La4Pt3Ni (space group Pmm2), Au substituting for Ni, 1 in 4 by r²SCAN+rVV10 (remark: doubtful: the average over energy may be far from the value at the Fermi level itself, and can even change the other way) -> DOS within ~0.4 eV of E$_F$ 0.725 states/eV per atom
BaPbHgO$_2$Br$_2$(0 1 0) slab (space group Cm), 10.3-Å-thick slab by r²SCAN+rVV10 -> ionisation energy 5.43 eV
Ta$_3$Nb$_4$ (space group I4/mmm) by r2SCAN -> DOS within ~0.2 eV of E$_F$ 1.373 states/eV per atom
MgY$_2$F$_8$(0 0 1) slab (space group C2/m), 12.9-Å-thick slab by HSE06 -> electron affinity 1.01 eV